We ran harmonic transition-state theory on RPBE//rev-vdW-DF2 on SiH<sub>2</sub>Br(a) → SiHBr(a) + H(a) on the Si-terminated (10-12) face of NbSi<sub>2</sub> (remark: further bonds break past the saddle) and found that its 200 °C forward rate constant, log10(k/s⁻¹) is 13.0, its 300 °C forward rate constant, log10(k/s⁻¹) is 13.1, its 400 °C forward rate constant, log10(k/s⁻¹) is 13.1 and its log10 of the backward rate constant in site⁻¹ s⁻¹ at 300 °C and unit coverages is 9.8.
We ran r2SCAN-D4//ωB97X-D3(BJ) on the gas-phase dissociative electron attachment e⁻ + SiMeCl → SiCl⁻ + CH3 (remark: not checked against measurements) and found that its thermochemical onset at 0 K is 1.52 eV.
We ran PBEsol with a finer k-mesh on r2SCAN+rVV10 geometries on the Pt(001)/P4mm-PbTiO<sub>3</sub>(001)/Pt(001) junction in short circuit (17 cation planes thick, ending in TiO2, fcc Pt strained to fit the film, abrupt single-domain model, with Nb in place of all the outermost cations at its top interface) (remark: not checked against measurements) and found that its [E(P↑) − E(P↓)]/A is -0.50 J/m².
We ran DFT-PBEsol on the band of the bend of SiH bonded to three Si (4 modes per cell) at the reacting site after the step Si-H* + Hf(NEtMe)4 → Si-Hf(NEtMe)3* + HNEtMe on Si(100)-(2×1), with one H on each dimer atom (1.2 nm² cell) (remark: the product may have lower forms) and found that its intensity-weighted mean harmonic frequency is 584 cm-1.
When an O atom (bonded to 2 In and 2 Ga at 1.93 to 2.26 Å) in a-In-Ga-O (cation ratio In:Ga = 1:2) (quenched structure 2, no defects) is calculated with r2SCAN with semicore states (remark: such values missed their lab check; a learned potential made the glass), the nuclear quadrupole coupling constant C_Q of ¹⁷O is 2.17 MHz.
We ran transition-state theory on ωB97M-V//r2SCAN+rVV10 on the reaction [C4H9S]* + Hf(NMe2)4 → NMe2* + [C4H9S]Hf(NMe2)3 (Hf(NMe2)4 = tetrakis(dimethylamido)hafnium) at a full inhibitor layer of butanethiol (bound by BuSH + OH* → C4H9S* + H2O; 3.3 per nm²), less one molecule per cell, on amorphous HfO2 with 6.7 OH per nm² (1.19 nm² cell, gas at 10 Pa) (remark: not checked against measurements; from a constrained structure, not a true saddle; in the adsorbed product the ligand only bridges to the surface; one patch of a glass that a learned potential made; other bonds change too; the products lie above the transition state; the top may be a constrained point on the way into the layer; with estimated vibrations) and found that its log10 of the site-normalized net reaction rate in s⁻¹ at 150 °C, with competing channels neglected is -0.5, its log10 of the site-normalized net reaction rate in s⁻¹ at 250 °C, with competing channels neglected is -1.0 and its log10 of the site-normalized net reaction rate in s⁻¹ at 350 °C, with competing channels neglected is -0.6.
When Cl occupying the oxygen site in underdense a-InGaZnO<sub>4</sub> (ρ = 4.75 g cm⁻³) (O site with d(O–Ga) = 1.80 Å and d(O–Zn) = 1.91, 2.10 Å in the defect-free cell) is calculated with HSE06 (relaxed in HSE06) (remark: a learned potential made the glass; not checked against measurements; one site in one model), the transition level ε(+/-) measured down from the CBM is -0.36 eV.
When a Zn atom (bonded to 4 O at 1.91 to 2.08 Å) in amorphous In-Zn oxide (In:Zn = 1:3) (defect-free, quenched sample 3) is calculated with DFT (r2SCAN) (remark: such values missed their lab check; a learned potential made the glass), the ⁶⁷Zn quadrupole coupling constant (C_Q) is 21.1 MHz and the quadrupole asymmetry parameter η is 0.64.
When Al(CH<sub>3</sub>CH(CH<sub>3</sub>)O)Cl(ads) → Al(CH<sub>3</sub>CH(CH<sub>3</sub>)O)(ads) + Cl(ads) on γ-TiAl(110) (Al termination) is calculated with harmonic transition-state theory on optB88-vdW//rev-vdW-DF2 (remark: the same calculation in rev-vdW-DF2 missed its lab check on barriers), the 200 °C forward rate constant, log10(k/s⁻¹) is 4.0, the 300 °C forward rate constant, log10(k/s⁻¹) is 5.7, the 400 °C forward rate constant, log10(k/s⁻¹) is 6.8 and the log10 of the backward rate constant in site⁻¹ s⁻¹ at 300 °C and unit coverages is 12.3.
We ran r2SCAN+rVV10 on a surface O atom (bonded to Si, and to Ga of the adsorbate; accepting an H bond from O; 0.4 Å below the adsorbate-free surface's top heavy atom) beside the adsorbed product of the step O-H* + GaEt3 → O-GaEt2* + C2H6 on α-cristobalite SiO<sub>2</sub>(101) slab with single (Q3) silanols at a coverage of 4.9 nm⁻² (surface concentration Γ = 0.61 nm⁻²) (remark: the product may have lower forms) and found that its interatomic distance between bonded O and Si atoms is 1.60 Å, its substrate–adsorbate bond distance d(O–Ga) is 1.89 Å and its H···acceptor distance of the hydrogen bond accepted from O is 2.13 Å.
When a 6-layer stack of InSe in AbbA BccB AbbA BccB AbbA BccB stacking (sites lettered from the bottom, anions in capitals) is calculated with optB86b-vdW (remark: not checked against measurements), the lattice constant a (taken from the isolated layer and kept fixed) is 4.022 Å, the interlayer E<sub>bind</sub> (per interface) is 18.84 meV/Å^2, the ΔV (top vacuum − bottom vacuum) is -8.0 mV and the vertical electric polarisation P_2D (upwards taken as positive) is -0.071 pC/m.
We ran TASK on r2SCAN geometries on rhombohedral InGaZnO<sub>4</sub> (R3m) with Ca substituting for 11.1% of the Zn (1.4×10²¹ dopants per cm³) (ordered uncharged dopants in a crystal with separate gallium and zinc layers, r2SCAN-optimized lattice of the undoped material, spin-orbit effects ignored) (remark: the same calculation in HSE06 missed its lab check) and found that its calculated doping-induced band gap change between the host-like band edges is 0.164 eV.
When interstitial H next to interstitial H in anatase TiO2 in I41/amd (charge +2, atom: O with 1 H at 0.98 Å and 3 Ti at 2.09 to 2.20 Å, 1.0 Å from the defect) is calculated with HSE06 ΔSCF on r2SCAN geometries (remark: such values missed their lab check), the change in oxygen 1s binding energy from its perfect-crystal value is 1.96 eV.
When hexagonal AuCd<sub>3</sub> in P6<sub>3</sub>cm (relaxed using the r2SCAN functional) is calculated with LAK, the average Fermi velocity is 12.5 ×10⁵ m/s.
When the gas-phase reaction WF6(OH2) → WF6 + H2O is calculated with ωB97M(2)//PBE0-D3(BJ) (remark: this method missed its lab check; a ligand is only loosely held), the bond dissociation enthalpy (BDE) at 298 K is 3.3 kJ mol⁻¹.
When the gas-phase reaction AlH2(hfac) → Al(hfac) + H2 (hfac: hexafluoroacetylacetonate) is calculated with optB88-vdW//ωB97M-V (remark: the same calculation in ωB97M-V missed its lab check on main-group barriers), the activation enthalpy at 298 K (one step) is 288.5 kJ mol⁻¹.
We ran r2SCAN-D4//ωB97X-D3(BJ) on the gas-phase dissociative electron attachment e⁻ + ZnMe(OPh) → Zn(OPh) + CH3⁻ (remark: not checked against measurements) and found that its thermochemical onset at 0 K is 3.16 eV.
We ran HSE06 on r2SCAN geometries on an In atom (neighbours O at 2.06, 2.08, 2.08, 2.18 and 2.22 Å; nearest metal Zn at 2.94 Å; 6.5 Å from the defect) at an O vacancy holding one H (charge 0; as H on metal; the missing O was bonded to 1 In and 2 Zn; nearest metals Zn at 1.8 Å, In at 2.2 Å, Zn at 2.5 Å, Zn at 2.8 Å and Zn at 3.0 Å) in amorphous phase of In-Ga-Zn-O with 1:3:6 cation stoichiometry (remark: not checked against measurements; a learned potential made the glass; it may ionize in a larger cell; this method's Ga and In couplings were 30 to 70% too small in two measured radicals; the isotropic part lacks core polarization; this form is never the stable one in HSE06) and found that its isotropic ¹¹⁵In HFCC is 103 MHz, its principal hyperfine parameter A<sub>ii</sub> of ¹¹⁵In (smallest in magnitude) is 102 MHz, its A<sub>mid</sub>(¹¹⁵In) (hyperfine principal value of intermediate magnitude) is 102 MHz and its ¹¹⁵In HFCC (largest-magnitude principal component) is 104 MHz.
We ran hybrid DFT (HSE06) on cubic Laves phase LaRh<sub>2</sub> (relaxed using the r2SCAN functional) and found that its average Fermi velocity is 6.04 ×10⁵ m/s.
When gaseous SiFI (name: fluoroiodosilylene) is calculated with r2SCAN-D4//ωB97X-D3(BJ), the ionization energy (adiabatic) is 9.21 eV.
We ran scalar-relativistic r2SCAN on an isolated system of one neutral cesium atom and one neutral hafnium atom (lowest electronic state found, interaction energy divided by the bare nuclear Coulomb repulsion) (remark: not checked against measurements) and found that its screening function at r = 0.4 Å is 0.0593, its screening function at r = 0.45 Å is 0.0460, its screening function at r = 0.5 Å is 0.0364, its screening function at r = 0.6 Å is 0.0239, its screening function at r = 0.7 Å is 0.0159 and its screening function at r = 0.8 Å is 0.0108.
When ZB Al<sub>0.75</sub>Sc<sub>0.25</sub>N:Mg (Mg on 18.8% of cation sites, compensating V_N on 6.25% of N sites) (unstressed, disorder represented by a single Al<sub>27</sub>Sc<sub>12</sub>Mg<sub>9</sub>N<sub>45</sub> quasirandom cell) is calculated with r2SCAN+rVV10 (remark: not checked against measurements), the energy difference from the wurtzite phase, E − E<sub>wurtzite</sub> is 131.3 meV per formula unit.
When one added water molecule (whole or as two hydroxyls) in amorphous In-Ga-Zn oxide (In:Ga:Zn = 2:1:1) (at a site beside a void where it rests at charge 0 as two hydroxyls, with O bonded to In at 2.14 Å, In at 2.14 Å, and O bonded to Zn at 2.06 Å, In at 2.12 Å, Fermi level at the conduction band minimum, against water vapour) is calculated with HISS (remark: a learned potential made the glass; not checked against measurements, and a related check on crystals missed; without dispersion; one site in one model), the formation energy in charge state 0 is -0.88 eV.
When the electron-induced heterolytic cleavage CClBrI<sub>2</sub> → CBrI<sub>2</sub>⁺ + Cl⁻ in the gas phase is calculated with ωB97M-V//ωB97X-D3(BJ) (remark: not checked against measurements), the thermochemical onset at 0 K is 6.90 eV.
We ran PBE0-D3(BJ)/SMD//B3LYP-D4 on breaking of the Ge–Si bond in the SiGe model compound Ge(SiH<sub>3</sub>)(OH)<sub>2</sub>-SiH<sub>3</sub> by HF combined with ethanoic acid under aqueous conditions (associative reaction path, 1 M etchant as a preformed complex, 3 added explicit waters) (remark: this method missed its lab check; the change with temperature is unreliable; ωB97M-V's barriers for Ge and SiGe are far above those from measured etch rates) and found that its log10 of the reaction rate per bond in 1/s from the Eyring equation at 80 °C with the preassociated etchant complex at 1 M is -9.3.
When O trapped at a vacancy of Si in orthorhombic TiSi<sub>2</sub> in Fddd (O coordination: 1 Si + 2 Ti) is calculated with DFT (r2SCAN), the lowest of the three local vibrational mode energies of O (host atoms fixed) is 33 meV, the ħω_2 of O in the frozen host (ω<sub>1</sub> ≤ ω<sub>2</sub> ≤ ω<sub>3</sub>) is 56 meV and the vibrational quantum hν of O in a rigid host (stiffest of three modes) is 70 meV.
We ran r2SCAN + T-matrix and Boltzmann transport on In on Si's site in β-Si3N4 in P63/m (charge -3, In relaxed off the site, like an interstitial beside a vacancy, no free-carrier scattering, averaged over directions) (remark: this method missed its lab check on dopants that give free carriers; the defect's scattering is probably a little low; this method makes the pure crystal's conductivity far too high) and found that its k<sub>L</sub> (300 K, defect conc. 1e17 cm⁻³) is 203 W/mK, its lattice thermal conductivity κ<sub>L</sub> (300 K, 1e18 defects/cm³) is 192 W/mK, its κ<sub>L</sub> at 300 K with 1 × 10¹⁹ defects/cm³ is 144 W/mK and its phononic thermal conductivity at 300 K with 1 × 10²⁰ defects per cubic centimeter is 59.4 W/mK.
When cleavage through a sheet of interstitial H in the (100) plane of cubic Mo in Im-3m (H on the relaxed fracture surface, cleaved across a 1.58 Å interplanar gap, 20.14 H atoms/nm² in the plane (2 per primitive planar cell), neutral supercell) is calculated with DFT (r2SCAN) (remark: r2SCAN probably overstates the clean faces' magnetism), the Bader charge on H is -0.46 e, the nearest H–Mo separation is 1.889 Å and the signed perpendicular distance Δz of H above the outermost atom of the host is 1.04 Å.
When Si<sub>3</sub>H<sub>8</sub>(a) → SiH<sub>3</sub>SiH<sub>2</sub>SiH<sub>2</sub>(a) + H(a) on the Si-terminated (111) face of NiSi<sub>2</sub> is calculated with rev-vdW-DF2 (remark: this method missed its lab check), the activation energy (E<sub>a</sub>) relative to the adsorbed reactant state is 0.74 eV and the E<sub>TS</sub> − E(gas-phase reactant) is 0.21 eV.
We ran r2SCAN + transition-state theory with r2SCAN vibrations on Si on Ti's site paired with one Ti vacancy in orthorhombic TiSi in Pnma (remark: this method missed its lab check on diffusion in compounds; its lowest form is 2 × Ti vacancy plus Si interstitial; a lower path may exist; uses lower magnetic states in which it wasn't relaxed) and found that its lg D of the migrating defect in the [001] direction (c axis), D in cm² s⁻¹, 300 °C is -25.9.
We ran r2SCAN+rVV10//rev-vdW-DF2 on the dissociation of adsorbed CH<sub>3</sub>CH<sub>2</sub>O into adsorbed CH<sub>3</sub>CHO and H on Cu(111) (remark: the same calculation in rev-vdW-DF2 missed its lab check) and found that its activation energy (E<sub>a</sub>) relative to the adsorbed reactant state is 1.22 eV.
When intact adsorbed iPrOH on adsorbate-free Rh(111) (surface concentration Γ = 1.01 nm⁻²) is calculated with r2SCAN on r2SCAN+rVV10 geometries, the work function after adsorption is 4.18 eV.